Computed values

the intermediate in the aqueous cleavage of the Hf-N bond of Hf(OH)3-NH2 (a cluster model of the oxidised surface of a nitride of Hf) by F⁻, 3 further explicit waters, etchant at 1 mol/L, a path on which the metal first binds the new group; at this point: with the bond whole and a new group other than water on the metal / ωB97M-V/SMD//B3LYP-D4 / Wiberg index of the scissile Hf–N bond to the leaving group: 0.32 / intrinsic atomic orbital (IAO) charge on the Hf center: 1.69 e / IAO-derived partial atomic charge on the N being displaced: -0.80 e / Wiberg bond order (WBO) of the new hafnium–fluorine bond: 0.60
CH₂C(C)CH₂* → CH₂C(C)CH* + H* on Ru(10-11) / r2SCAN+rVV10//rev-vdW-DF2 (remark: not checked against measurements) / ΔEr (each adsorbed species calculated separately): -0.22 eV
Nd-doped antipolar orthorhombic Pbca ZrO₂ with 18.8% Nd on the cation sites and 4.69% charge-compensating O vacancies on the O sites, cell and ions relaxed to zero stress, single Zr₂₆Nd₆O₆₁ SQS cell / r2SCAN+rVV10 / volume/cation: 35.25 Å3
rocksalt-TiC(001)/fcc-Rh(111) interface, stack order bottom → top, 10:15 coincidence-lattice match, strained by at most 1%, twist angle 4° between consecutive crystals' close-packed rows / PBEsol + Landauer transport (remark: the same calculation in r2SCAN missed its lab check on sharp joins of pure metals; an idealized interface) / resistance–area product (RA): 3.58 fΩ m² / average reflection probability for electrons incident from the lower TiC: 39.9 % / mean reflection coefficient for electrons arriving from the top Rh layer: 91.7 % / Landauer conductance per unit area: 0.1837 ×10¹⁵ S/m²
cyclo[C(CH₂CH₃)CH₂CH₂CH₂CH₂CH₂]_ads → cyclo[C(CH₂CH₃)CH₂CH₂CH₂CH₂CH]_ads + H_ads at the molybdenum (110) surface / harmonic transition-state theory on optB88-vdW//rev-vdW-DF2 (remark: the same calculation in rev-vdW-DF2 missed its lab check on barriers) / log₁₀ of the forward rate constant kf (s⁻¹) at 200 °C: 11.9 / log₁₀ of the forward rate constant kf (s⁻¹) at 300 °C: 12.2 / log₁₀ of the forward rate constant kf (s⁻¹) at 400 °C: 12.4 / lg(k_rev/s⁻¹) at 300 °C, site-normalised, unit coverages: 5.0
Lu-doped wurtzite GaN with Lu on 8.33% of cation sites, (0001) film, 0% biaxial strain, one Ga₄₄Lu₄N₄₈ SQS / HSE06 on r2SCAN+rVV10 geometries (remark: this method missed its lab check) / calculated energy gap (counting any defect levels): 3.27 eV
a-InGaZnO₄ (cooling rate 3 K/ps), O atom (bonded to 1 Ga and 2 Zn; 2.41 Å from the defect) at an O vacancy holding one H (charge -1; as H on metal; the missing O was bonded to 2 In and 1 Ga; nearest metals Ga at 1.5 Å, In at 1.8 Å, In at 2.3 Å, Zn at 3.1 Å and Zn at 3.2 Å) / r²SCAN (remark: such values missed their lab check; a learned potential made the glass; it may ionize in a larger cell; metals trap two of the electrons, and in HSE06 such forms are almost never as stable as charge +1) / electric quadrupole coupling constant C_Q of the O-17 nucleus: 4.95 MHz / electric-field-gradient (EFG) asymmetry η: 0.03
the gas-phase reaction RuCl2(CO)3 → RuCl2(CO)2 + CO / a collision-limit estimate on r2SCAN-D4//PBE0-D3(BJ) with Lindemann falloff (remark: not checked against measurements) / decadic logarithm of the maximum rate coefficient in s⁻¹ at 300 °C in 100 Pa of N₂: 3.4
H2S adsorbed on bare α-quartz SiO2(0001), closed by siloxane bridges, coverage 0.70 per nm², intact / r2SCAN+rVV10 / sum of the net atomic Bader charges over the adsorbate: 0.00 e / vacuum-level change caused by the adsorbate: 0.07 eV
orthorhombic antipolar polymorph of ZrO₂ with Pbca symmetry, epitaxial constraint: polar phase (001), biaxial strain 0%, orientation chosen by lowest energy for this phase / PBEsol (remark: not checked against measurements) / calculated energy gap: 3.82 eV
aluminum [Fm-3m, no. 225], (111) cleavage through a layer of substitutional S on Al sites, S coverage 3.63 atoms nm⁻² or 1 per 4 primitive 1×1 cells, no net cell charge, cleavage through a 2.30 Å interlayer gap / PBEsol on rescaled r2SCAN geometries (remark: not checked against measurements) / relaxed W_sep (total for the two surfaces): 1.231 J/m^2
4H-silicon carbide [P6₃mc, no. 186], Ga_C defect, 4H polytype, hexagonal C site, charge state +2, 3 unpaired electrons, free-carrier scattering neglected, defect concentration 1×10²⁰ cm⁻³, T = 300 K, RTA / PBEsol (partly with r2SCAN force constants) + T-matrix and Boltzmann transport (remark: the same calculation in r2SCAN missed its lab check on dopants that give free carriers; the defect's scattering is probably a little low; leaves out scattering by the defect's spin or reorientation; from a small supercell, whose images affect the defect strongly) / frequency below which phonons carry 50% of the heat: 2.6 THz / mean free path below which phonons carry 50% of the heat: 1200 nm
the gas-phase reaction MoCl5(NH3) → MoCl5 + NH3 / a collision-limit estimate on CCSD(T)//PBE0-D3(BJ) (remark: not checked against measurements) / upper bound on log10(k∞/s⁻¹) at 200 °C: 6.3 / upper bound on log10(k∞/s⁻¹) at 300 °C: 8.3 / upper bound on log10(k∞/s⁻¹) at 400 °C: 9.7
the gas-phase ligand exchange Rh(CH2CHCHCH2)Cp + Al(CH3)3 → Rh(CH2CHCHCH2)(CH3) + Al(CH3)2Cp / transition-state theory with Eckart tunneling on ωB97M-V//ωB97X-D3(BJ) (remark: not checked against measurements; in ωB97M-V at 300 °C it's limited by the products' separation, so only an upper bound) / log10(k∞/k_coll) at 100 °C: -24.1 / log10(k∞/k_coll) at 200 °C: -18.7 / log10(k∞/k_coll) at 300 °C: -15.1 / log10(k∞/k_coll) at 400 °C: -12.7
the gas-phase reaction RhF4 → RhF3 + F / rev-vdW-DF2//PBE0-D3(BJ) (remark: not checked against measurements) / molar enthalpy of reaction at 298 K: 346.2 kJ/mol
amorphous phase of In-Ga-Zn-O with 1:1:2 cation stoichiometry, O atom (bonded to 1 In, 1 Ga and 1 Zn at 1.82 to 2.21 Å), melt-quench model no. 6, without defects / r2SCAN with semicore states (remark: such values missed their lab check; a learned potential made the glass) / electric quadrupole coupling constant C_Q of the O-17 nucleus: 5.00 MHz